Mn diffusion along the Σ3 (111)[1-10] symmetric tilt grain boundary in fcc Cu | r²SCAN (remark: this method missed its lab check) | energy of Mn in the substitutional position above its ground-state configuration there 0.00 eV | energy of the Mn_Cu–V_Cu pair relative to the most stable Mn state there 1.13 eV